Calculated properties

| formula | case | method | remark | uncorrected formation energy of the extra N referenced to N2 at 0 K [eV] | number of electrons donated by the defect to the bottom electrode's own atoms (Bader analysis) | electrons transferred from defect to top-electrode atoms (Bader) | Bader charge of the added N [e] |
|---|---|---|---|---|---|---|---|
| short-circuited Pt(111)/wurtzite Al0.67Sc0.33N(0001)/Pt(111) capacitor | 8 cation planes thick, ordered alloy with zigzag chains of the rarer cation, fcc Pt strained to fit the film, abrupt single-domain model, polarized from bottom to top, with one added N atom in the layer of cation plane 3 from the bottom, one per 55 Å², neutral cell | r2SCAN+rVV10 | not checked against measurements | 3.05 | -0.03 | -0.04 | -1.17 |